compound	space group	case	theory	DOS within ~0.4 eV of E_F [states/eV per atom]
Ti2Pt9Zn	P4/mmm	Ir substituting for Pt (site 4 of 4), 1 in 18	HSE12s	0.411